Computed values

compound; functional; work of separation (WoS) [J/m^2]; shortest interatomic distance across the interface [Å]; interface dipole (ID) [eV]
CuGaS2(101) with a GdNbO4(110) overlayer; r2SCAN+rVV10; 1.13; 1.91; -2.12